{"compound": "LaS4SbTl2(100) surface", "space_group": "C2, #5", "method": "r2SCAN+rVV10", "E_surf [J/m²]": 0.29}
{"compound": "HgMgP4Sn2(114) surface", "space_group": "I-4, #82", "method": "r2SCAN+rVV10", "E_surf [J/m²]": 0.88}
{"compound": "CdK6Pb6Tl6(3-2-12) surface", "space_group": "R-3, #148", "method": "r2SCAN meta-GGA", "remark": "perhaps lowered by a distortion", "E_surf [J/m²]": 0.24}
{"compound": "Dy2RhAg", "space_group": "Fm-3m", "system": "(211) surface", "method": "r2SCAN meta-GGA", "E_surf [J/m²]": 1.23}
{"compound": "InMg2(10-11) surface", "space_group": "P-62m, #189", "method": "r2SCAN meta-GGA", "E_surf [J/m²]": 0.61}
{"compound": "Co8Ga3Mn4Sc(100) surface", "space_group": "Pm-3m, #221", "method": "r2SCAN meta-GGA", "E_surf [J/m²]": 1.99}
{"compound": "Ga2GeMgN4(010) surface", "space_group": "Pmn21, #31", "method": "r2SCAN meta-GGA", "E_surf [J/m²]": 1.82}
{"compound": "Ba4O4Sr(001) surface", "space_group": "I4mm, #107", "method": "r2SCAN meta-GGA", "E_surf [J/m²]": 0.18}
{"compound": "MoNiB2", "space_group": "Pnma", "system": "(101) surface, no spin", "method": "r2SCAN meta-GGA", "E_surf [J/m²]": 2.93}
{"compound": "B8O2Sc5Ti(11-3) surface", "space_group": "P2/m, #10", "method": "r2SCAN meta-GGA", "E_surf [J/m²]": 2.18}
{"compound": "In2MgN4Sn(100) surface", "space_group": "Pmn21, #31", "method": "r2SCAN+rVV10", "E_surf [J/m²]": 1.84}
{"compound": "F16K7NaNb8O16(100) surface", "space_group": "Pm, #6", "method": "r2SCAN meta-GGA", "E_surf [J/m²]": 0.27}
{"compound": "KSc4Te8Tl(0001) surface", "space_group": "R3m, #160", "method": "DFT (PBEsol)", "E_surf [J/m²]": 0.16}
{"compound": "Mg3S4V(110) surface", "space_group": "Pm-3m, #221", "method": "r2SCAN+rVV10", "E_surf [J/m²]": 1.04}
{"compound": "Cs2PbGe", "space_group": "R3", "system": "(21-31) surface", "method": "r2SCAN meta-GGA", "remark": "may be polar", "E_surf [J/m²]": 0.23}
{"compound": "BiGaO4Sc(01-12) surface", "space_group": "R-3m, #166", "method": "r2SCAN meta-GGA", "E_surf [J/m²]": 0.56}
{"compound": "AlCoGa4(100) surface", "space_group": "I4/mcm, #140", "system": "treated as non-magnetic", "method": "r2SCAN meta-GGA", "E_surf [J/m²]": 1.06}
{"compound": "NF3", "space_group": "R3m", "system": "(01-15) surface", "method": "r2SCAN+rVV10", "E_surf [J/m²]": 0.08}
{"compound": "Cr3SiV(10-14) surface", "space_group": "R3m, #160", "method": "r2SCAN meta-GGA", "remark": "may be polar", "E_surf [J/m²]": 2.51}
{"compound": "Ta3C2H(01-15) surface", "space_group": "R3m, #160", "method": "r2SCAN meta-GGA", "E_surf [J/m²]": 1.67}
{"compound": "MgO6Sr2Te(101) surface", "space_group": "C2/m, #12", "method": "r2SCAN meta-GGA", "E_surf [J/m²]": 1.42}
{"compound": "Be25MgTe26(11-20) surface", "space_group": "P3, #143", "method": "r2SCAN meta-GGA", "E_surf [J/m²]": 0.39}
{"compound": "Fe3Ni(321) surface", "space_group": "Pm-3n, #223", "method": "r2SCAN meta-GGA", "E_surf [J/m²]": 2.35}
{"compound": "IrAlSi6", "space_group": "R-3", "system": "(02-21) surface", "method": "r2SCAN meta-GGA", "E_surf [J/m²]": 0.16}
{"compound": "Ba3KNb2O12Zr2(210) surface", "space_group": "P-4m2, #115", "method": "r2SCAN meta-GGA", "E_surf [J/m²]": 1.36}
{"compound": "Mg6O8Ti(210) surface", "space_group": "Fm-3m, #225", "method": "r2SCAN meta-GGA", "E_surf [J/m²]": 1.71}
{"compound": "HfTi5O12", "space_group": "Cmmm", "system": "(010) surface", "method": "r2SCAN meta-GGA", "E_surf [J/m²]": 0.67}
{"compound": "AlLiO2(01-15) surface", "space_group": "R-3m, #166", "method": "r2SCAN meta-GGA", "E_surf [J/m²]": 0.02}
{"compound": "HfMoNb4(101) surface", "space_group": "Pmma, #51", "method": "r2SCAN meta-GGA", "E_surf [J/m²]": 2.35}
{"compound": "Ag2F4Li3(10-11) surface", "space_group": "P3m1, #156", "method": "r2SCAN meta-GGA", "E_surf [J/m²]": 0.57}
{"compound": "AsCdSe3Tl(111) surface", "space_group": "Pmn21, #31", "method": "r2SCAN+rVV10", "E_surf [J/m²]": 0.35}
{"compound": "YSb3S6", "space_group": "Pmn21", "system": "(010) surface", "method": "r2SCAN meta-GGA", "E_surf [J/m²]": 0.07}